First-principles data

According to r2SCAN+SOC, a (101) slab of tetragonal La<sub>5</sub>Ag<sub>4</sub>Al (No. 123) (t<sub>film</sub> = 11.0 Å) has a density of states N(E) averaged over approximately E<sub>F</sub> ± 0.2 eV of 0.913 states/eV per atom.
At the DFT-r2SCAN level, a (11-20) slab of rhombohedral Rh<sub>3</sub>Co<sub>4</sub> (No. 166) (t<sub>film</sub> = 5.2 Å) shows a surface energy of 2.30 J/m².
At the DFT-PBEsol level, monoclinic CrZn<sub>4</sub>Ir<sub>4</sub> (No. 8) shows a density of states N(E) averaged over approximately E<sub>F</sub> ± 0.4 eV of 0.674 states/eV per atom, a spin polarisation of the electronic states near the Fermi level of 31.86 % and a largest atomic spin magnetic moment of 1.227 Bohr magnetons.
According to HSE12s, the (110) surface of MgAg2Cu (Fm-3m) (11.1 Å film) has a workfunction of 4.20 eV.
According to DFT-r2SCAN, a (110) slab of cubic HfFePtAl (No. 216) (t<sub>film</sub> = 4.4 Å) has an average distance from each atom to its closest neighbor of 2.608 Å, a slab thickness d between the centres of the outermost atoms of 2.373 Å and a closest atom–atom distance of 2.600 Å.
At the DFT-HSE06 level, an iodine atom occupying a chlorine lattice site (3-fold site) in monoclinic CsBeCl<sub>3</sub> (No. 12) (1 of 18 replaced) shows a unit cell dimension a of 11.78 Å, a cell parameter along the b axis of 9.061 Å, a unit-cell parameter c of 5.820 Å, an average distance from the dopant site to its 2 nearest neighbors of 2.494 Å and a per-atom volume change ΔV/V<sub>0</sub> of 2.785 %.
At the MACE-MPA-0 (machine-learned potential) level, SrHOI (P63mc) shows a bulk modulus B<sub>0</sub> of 33 GPa.
According to r2SCAN+rVV10, a neutral vacancy on the thallium sublattice in tetragonal Rb<sub>4</sub>TlF<sub>5</sub> (No. 79) (40-atom simulation cell) has a net spin magnetic moment per cell of 1 Bohr magnetons and a largest atomic spin magnetic moment of 0.278 Bohr magnetons.
According to r2SCAN+SOC, a gold atom occupying a copper lattice site (site 1 of 2) in hexagonal PtCu<sub>6</sub>Zn (No. 187) (1 of 18 replaced) has a density of states N(E) averaged over approximately E<sub>F</sub> ± 0.4 eV of 0.334 states/eV per atom.
At the DFT-PBEsol level, a neutral vacancy on the barium sublattice in tetragonal BaCuBiAs (No. 129) (vs. pure elements, 32 atoms/cell) shows an E<sub>form</sub> of 3.85 eV.
At the DFT-PBEsol level, a (001) slab of B20 CrGe (No. 198) (t<sub>film</sub> = 9.4 Å) (remark: doubtful) shows a density of states N(E) averaged over approximately E<sub>F</sub> ± 0.2 eV of 0.782 states/eV per atom, a spin polarisation of the electronic states near the Fermi level of 10.87 % and a largest atomic spin magnetic moment of 1.501 Bohr magnetons.
According to MS-B86bl, a (010) film of Ta5Ru (about 14 Å thick ({110} on the underlying cubic axes), with Hf for the outermost Ta) has a theoretical energy band gap of 0.00 eV.
At the r2SCAN+D3(BJ) level, Hf2TeSe5 (Pm) shows a theoretical energy band gap of 0.00 eV.
According to vdW-DF-cx, a silver atom occupying a nickel lattice site in tetragonal Ti<sub>2</sub>Pt<sub>2</sub>NiCuAl<sub>2</sub> (No. 115) (1 of 4 replaced) has a density of states N(E) averaged over approximately E<sub>F</sub> ± 0.4 eV of 0.585 states/eV per atom.
At the DFT-HSE06 level, a (11-20) slab of hexagonal Hf<sub>4</sub>SbAs<sub>2</sub>P (No. 187) (t<sub>film</sub> = 7.5 Å) (remark: doubtful: it includes the strain energy of another functional's geometry) shows a surface energy of 1.47 J/m².
At the WC level, a (001) slab of orthorhombic Zr<sub>3</sub>NbN<sub>3</sub> (No. 63) (t<sub>film</sub> = 9.2 Å) shows a density of states N(E) averaged over approximately E<sub>F</sub> ± 0.2 eV of 0.552 states/eV per atom.